Simulation summary

Formula	System	Theory	Remark	Change in the vacuum energy level from the adsorbate-free to the adsorbate-covered surface [eV]
amorphous SiO2 with 4.1 OH per nm²	intact adsorbed SiH2(NHtBu)2, coverage 0.69 per nm²	r2SCAN on r2SCAN+rVV10 geometries	one small patch, and a learned potential made the glass; the surface is metastable, as it has a lower form	-0.14
hydroxylated monoclinic HfO2(-111), with 2.3 terminal OH and 2.3 bridging OH per nm²	reacted CF3COOH (split into C2F3O2 (on Hf) and H (on O)), coverage 0.76 per nm²	r2SCAN on r2SCAN+rVV10 geometries	other products may be lower	0.07